First-principles data

LDA gives Cu2In3 (C2/m) a mean density of states in a window of roughly ±0.2 eV centred on EF of 0.364 states/eV per atom. PBE gives MoGeSi (Cmmm) (+2.4% uniaxial strain along [001], other dimensions held) a mean density of states in a window of roughly ±0.2 eV centred on EF of 0.143 states/eV per atom, an E(ε) − E(0) of 9.491 meV per atom and a uniaxial stress (+ tensile, − compressive) of 8.663 GPa. PBE predicts that CuZnO2 (P3m1) has a mean density of states in a window of roughly ±0.2 eV centred on EF of 0.704 states/eV per atom and an average band velocity magnitude at EF of 2.054 10⁵ m/s. LDA gives TiSnS2Se2 (P2/m) (biaxial ε∥ = -3%, (100) plane) a mean density of states in a window of roughly ±0.2 eV centred on EF of 0.196 states/eV per atom. PBE predicts that TaCrN2 (P-3m1) (lattice parameters set to TaMoN2 values) has a mean density of states in a window of roughly ±0.2 eV centred on EF of 0.619 states/eV per atom, an average band velocity magnitude at EF of 2.652 10⁵ m/s, a spin polarisation in the vicinity of the Fermi level of 22.29 % and a maximum site-projected spin moment of 1.359 μ_B. revPBE predicts that ordered Hf0.5Ti0.5N (P4/mmm) (biaxial ε∥ = +1%, (100) plane) has a mean density of states in a window of roughly ±0.2 eV centred on EF of 0.405 states/eV per atom and an average band velocity magnitude at EF of 7.431 10⁵ m/s. PBE gives WSbCl (P-6m2) (at a pressure of 1 GPa) a mean density of states in a window of roughly ±0.2 eV centred on EF of 0.714 states/eV per atom. PBE predicts that aluminum (Al) (Im-3m) has a mean density of states in a window of roughly ±0.2 eV centred on EF of 0.425 states/eV per atom, an average band velocity magnitude at EF of 16.50 10⁵ m/s and an energy with respect to the hexagonal close-packed structure of 65.08 meV per atom.